one oxygen atom introduced into the amorphous ZrB<sub>2</sub> structure, one amorphous cell, bottleneck saddle of the minimum-barrier percolation path, B 1.49 Å, Zr 2.08 Å, Zr 2.11 Å, Zr 2.15 Å nearby, zero-point energy excluded / RPBE on rescaled r2SCAN geometries (remark: not checked against measurements; for H in metallic glasses such barriers are mostly above the measured ones; a learned potential made the glass) / activation energy of permeation (per atom, from triplet O2 gas): -0.68 eV
one fluorine atom introduced into the amorphous W<sub>2</sub>C structure, in one cell, at the highest saddle of the easiest endless path, with nearby atoms W 2.13, W 2.18, W 2.24, C 2.26, C 2.40, W 2.48, W 2.65, W 2.72 Å away, without zero-point energy / r2SCAN (remark: not checked against measurements; for H in metallic glasses such barriers are mostly above the measured ones; a learned potential made the glass) / activation energy of permeation (per atom, from F2 gas): 0.57 eV
one bromine atom introduced into the amorphous TiSi structure, in one cell, at the highest saddle of the easiest endless path, with nearby atoms Ti 2.42, Ti 2.52, Ti 2.55, Si 2.56, Ti 2.56, Si 2.77, Ti 2.77 Å away, without zero-point energy / r2SCAN (remark: not checked against measurements; an unconverged hop may be higher; the chain of hops may not join up in DFT; for H in metallic glasses such barriers are mostly above the measured ones; a learned potential made the glass) / activation energy of permeation (per atom, from Br2 gas): 2.97 eV
one carbon atom introduced into the amorphous W<sub>36</sub>Si<sub>14</sub>N<sub>50</sub> structure, single periodic cell, highest barrier point of the easiest cell-spanning diffusion path, surrounded by N at 1.29 Å, W at 2.18 Å, W at 2.28 Å, static energies without ZPE / PBEsol on rescaled r2SCAN geometries (remark: not checked against measurements; the glass itself settled at a saddle, which makes this unsure; for H in metallic glasses such barriers are mostly above the measured ones; a learned potential made the glass) / activation energy of permeation (per atom, from diamond): 2.92 eV
one carbon atom introduced into the amorphous Mo<sub>2</sub>C structure, in one cell, at the highest saddle of the easiest endless path, with nearby atoms C 1.41, Mo 2.05, Mo 2.07, Mo 2.08, Mo 2.60 Å away, without zero-point energy / RPBE on rescaled r2SCAN geometries (remark: not checked against measurements; exchange with the host's own atoms wasn't searched, and may be easier; for H in metallic glasses such barriers are mostly above the measured ones; a learned potential made the glass) / activation energy of permeation (per atom, from diamond): 2.26 eV / activation energy of diffusion: 2.33 eV
one hydrogen atom introduced into the amorphous Ta<sub>50</sub>C<sub>25</sub>N<sub>25</sub> structure, in one cell, at the highest saddle of the easiest endless path, with nearby atoms Ta 1.76, Ta 1.80, Ta 1.81, N 1.97 Å away, without zero-point energy / PBEsol on rescaled r2SCAN geometries (remark: not checked against measurements; the chain of hops may not join up in DFT; for H in metallic glasses such barriers are mostly above the measured ones; a learned potential made the glass) / activation energy of permeation (per atom, from H2 gas): 1.00 eV / activation energy of diffusion: 1.44 eV
one hydrogen atom introduced into the amorphous Ta<sub>75</sub>Si<sub>25</sub> structure, single-cell value without ZPE, topmost saddle of the optimal percolation path, neighbors Ta (1.85 Å), Ta (1.89 Å), Ta (1.91 Å) / r2SCAN (remark: this method missed its lab check on diffusion barriers; for H in metallic glasses such barriers are mostly above the measured ones; a learned potential made the glass) / activation energy of permeation (per atom, from H2 gas): 0.08 eV / activation energy of diffusion: 0.54 eV
one carbon atom introduced into the amorphous Ti<sub>35</sub>Si<sub>22</sub>N<sub>43</sub> structure, one supercell, rate-limiting saddle of the lowest-barrier percolating path, Si at 1.79 and 1.94 Å and Ti at 1.94 Å nearby, without ZPE / PBEsol on rescaled r2SCAN geometries (remark: not checked against measurements; for H in metallic glasses such barriers are mostly above the measured ones; a learned potential made the glass) / activation energy of permeation (per atom, from diamond): 2.02 eV